First-principles data

Calculations on the etch step (*O)2SiF(OH) + HF(g) + NH3(g) → (*O)SiF2(OH) + *OH + NH3(g) (HF breaking the Si-O back bond, with NH3 as the proton's relay) on hydroxylated α-quartz SiO2(0001) with 9.7 geminal silanols per nm² (1.44 nm² cell) with ωB97M-V//r2SCAN+rVV10 with a CCSD(T) cluster correction (remark: not checked against measurements; a proton is already shared or passed in the adsorbed state) yield an E_coads of both molecules before reaction (negative if bound) of -1.10 eV.
With HSE06-D3(BJ)//r2SCAN+rVV10, we obtain for the etch step (*N)ZrF3 + HF(g) + H2O(g) → *NH + H2O(g) + ZrF4(g) (HF breaking the last Zr-N back bond, with H2O as the proton's relay; once the site has reacted with 2 HF; Zr in place of the reacting Si atom; the site also has a dative bond to *NH2) on NH2/NH-terminated β-Si3N4(0001) (6.0 NH2/nm², 6.0 NH/nm²) (1.50 nm² cell) (remark: not checked against measurements) an E_coads (both molecules before reaction, negative when bound) of -1.47 eV, an energy of reaction for infinitely separated reactants and products of 0.51 eV, a ΔE (separated reactants → adsorbed products) of -1.96 eV and a ΔE_des for removal of both gas-phase products of 2.47 eV.